Simulation summary

GdTmAg2O4 (space group P-3m1); r2SCAN meta-GGA; net magnetisation (Tm-4f moments not included): 0.00 μB per formula unit
monoclinic Li2CeTmSe4 (space group P2/m, monoclinic); r2SCAN meta-GGA; net magnetisation (Tm-4f moments not included): 1 μB per formula unit; magnetisation without the thulium 4f contribution: 0.061 T
monoclinic Eu2TmTaO6 (space group C2/m, monoclinic); r2SCAN meta-GGA; net magnetisation (Tm-4f moments not included): 14 μB per formula unit; magnetisation without the thulium 4f contribution: 1.19 T